Calculated properties

rhombohedral P₂Sb₂S₃ (space group R-3m) by r2SCAN+D3(BJ) → mean atomic volume 20.9 Å³ per atom